HSE06 hybrid DFT gives Co3Ni5 (space group P2/m) a net spin moment of 1.17 μB/atom.
r2SCAN+D3(BJ) gives a freestanding sheet of vanadium ditelluride (space group R3m, no. 160) (2 layers) a ⟨d$_{NN}$⟩ of 2.707 Å, a separation of the outermost nuclei along the surface normal of 10.37 Å and an average spacing between neighboring layers of 6.900 Å.
r2SCAN0 gives AgInTe2 (space group I-42d) a calculated largest E$_{g}$ near the Fermi energy of 1.792 eV and a calculated HOMO-LUMO gap of 1.792 eV. As measured, it has a band gap of 0.96 eV (chalcopyrite).
DFT (PBEsol) gives Cu$_{2}$NiPt (space group P4mm, no. 99) (remark: doubtful) a spin polarization near the Fermi level of -15.26 % and a highest spin magnetic moment among all atomic sites of 0.262 μ_B.
DFT (PBEsol) gives a Hf$_{\mathrm{Sb}}$ center in double perovskite HoBa$_{2}$SbO$_{6}$ (1 in 4) (remark: not the ground state; doubtful) a net μ$_{spin}$ per cell of 8.715 μ_B and a highest spin magnetic moment among all atomic sites of 3.961 μ_B.
DFT-LDA predicts that AlGa$_{2}$AsSe$_{3}$ (010) (space group Cm, no. 8) (5.8 Å film) (remark: doubtful: the cell's symmetry or starting geometry may have kept it from a lower structure) has an electron affinity of 4.50 eV.
SOGGA11 predicts that an In$_{\mathrm{Pd}}$ center (site 1 of 4) in Pd$_{7}$Pt$_{3}$ (space group P-1, no. 2) (1 in 21) has a density of states within about 0.4 eV of the Fermi energy of 1.522 states/eV per atom.
HSE06 hybrid DFT gives a Cd$_{\mathrm{Cu}}$ center (6-fold site) in Cu$_{4}$BaP$_{2}$ (space group R-3m, no. 166) (1 in 16) a density of states within about 0.4 eV of the Fermi energy of 0.144 states/eV per atom.
HSE06 hybrid DFT predicts that Sn$_{3}$Nb$_{2}$ (space group Cmce, no. 64) (remark: doubtful: it includes the strain energy of another functional's geometry) has a formation energy of -0.16 eV/atom.
PET-MAD-S 1.6 (machine-learned potential) predicts that GaCdPd$_{6}$ (space group P-6m2, no. 187) has a VRH shear modulus G of 33.32 GPa, a Young's modulus E in the Hill approximation of 92.93 GPa, a maximum phonon frequency at Γ (simulation cell) of 222.8 1/cm and a ν (Hill average) of 0.394.
DFT (PBEsol) gives Cu$_{4}$Zr$_{4}$Si$_{3}$GeAs$_{4}$ (space group I-42m, no. 121) a formation energy of -0.68 eV/atom.
r2SCAN meta-GGA gives a Ru$_{\mathrm{W}}$ center in tungsten digermanide (space group I4/mmm, no. 139) (1 in 9) a cell length a of 3.318 Å, a lattice parameter c of 8.196 Å, a mean dopant-site bond length (CN = 10) of 2.720 Å and a relative change in volume per atom of -0.198 %.
DFT (PBEsol) gives CaBaLi$_{2}$P$_{2}$ (11-20) (space group P-3m1, no. 164) (8.8 Å film) a valence band maximum below the vacuum level of 3.18 eV.
optPBE-vdW predicts that Ga$_{2}$InAs$_{2}$Sb (010) (space group Cm, no. 8) (8.4 Å film) has a valence band maximum below the vacuum level of 4.99 eV.
HSEsol predicts that NiNb$_{2}$ (space group I4/mcm, no. 140) has a density of states within about 0.2 eV of the Fermi energy of 0.869 states/eV per atom.
r2SCAN meta-GGA predicts that InYMg (space group P-62m, no. 189) has a cell length a of 7.522 Å and a lattice parameter c of 4.667 Å.
r2SCAN meta-GGA gives AgPtAu2Al4 (space group P21) (remark: doubtful: the cell and its end members may not have kept one structure) an AgAuAl$_{2}$–PtAuAl$_{2}$ mixing energy (P-1 endmembers as reference) of -8.750 meV per atom.
WC gives the (100) surface of Pd3Ag4 (space group Immm) (5.6 Å film) a specific surface energy of 1.65 J/m^2.
r2SCAN meta-GGA gives a Te$_{\mathrm{Si}}$ center (site 1 of 2) in silica (space group C2/c, no. 15) (1 in 12) a substitutional energy of 7.33 eV.
DFT (PBEsol) gives a Si$_{\mathrm{Ge}}$ center (site 1 of 3) in Nb$_{3}$Ti$_{3}$Ge$_{4}$ (space group C2, no. 5) (1 in 12) a substitutional energy of -0.30 eV.
BEEF-vdW predicts that ZnCaP (110) (space group C2/m, no. 12) (7.4 Å film) has a valence band maximum below the vacuum level of 4.08 eV.
DFT-LDA gives a (110) film of YbIr (about 12 Å thick) a calculated band gap of 0.00 eV.
PET-OMat-S (machine-learned potential) predicts that Nb$_{3}$TaC$_{2}$N$_{2}$ (space group P-6m2, no. 187) has a B$_{0}$ of 300 GPa.
r2SCAN meta-GGA predicts that IrYSi (space group Pnma, no. 62) has a calculated band gap of 0.00 eV. As measured, it has a band gap of 0 eV (a metal, no gap).